Within DFT (r2SCAN), ZrAgZn$_2$ (#63) is found to have a volume of 17.0 Å³/atom.
A (110) slab of FeCo$_2$ (#12) (6.8 Å film) was studied in DFT-PBEsol, where its total magnetic moment per atom equals 1.97 μB per atom.
The (111) surface of UIr3 (Pm-3m) (4.6 Å film) was studied in r2SCAN+SOC, where its near-Fermi-level density of states (DOS, window half-width ≈ 0.2 eV) equals 1.716 states/eV per atom.
The neutral point defect Ba$_{\mathrm{i}}$ in Ba$_5$Al$_6$ (#187) (33-atom cell, Al-rich) was studied in DFT (r2SCAN), where its formation energy equals 2.32 eV.
A (110) slab of Cs$_2$NaTiF$_6$ (#225) (12.3 Å film) was studied in DFT (LDA), where its total magnetic moment per atom equals 0.10 μB per atom.
The (100) surface of Zn2In3 (P4/mbm) (14.4 Å film) was studied in hybrid DFT (HSE06), where its calculated E$_g$ equals 0.00 eV.
The (010) surface of ZrSb (Cmcm) (10.4 Å film) was studied in hybrid DFT (HSE06), where its workfunction equals 4.57 eV.
A two-dimensional (2D) nanosheet of TeS$_2$ (#5) (1 layer) was studied in r2SCAN+D3(BJ), where its m$_h$* (harmonic average over directions) equals 1.130 m0.
Zr$_6$CuTe$_2$ (#189) was studied in optB88-vdW, where its near-Fermi-level density of states (DOS, window half-width ≈ 0.2 eV) equals 0.575 states/eV per atom.
A (110) slab of TaNb$_2$Al (#123) (7.2 Å film) was studied in r2SCAN+SOC, where its workfunction equals 4.77 eV.
HfZr$_3$Se$_8$ (#1) was studied in LAK, where its m$_h$* (harmonic average over directions) equals 0.337 m0.
A (100)-oriented slab of Au$_2$Cu$_8$Si (about 13 Å thick (on the ordered crystal's own axes)) was studied in DFT-PBEsol, where its workfunction equals 4.75 eV.